First-principles data

Within DFT (LDA), K4BrCl3 [Pm-3m] is found to have an orientationally averaged electronic relative permittivity εr,∞ of 2.481, an isotropically averaged refractive index n(λ → ∞) of 1.575 and an extraordinary minus ordinary refractive index of 0.000.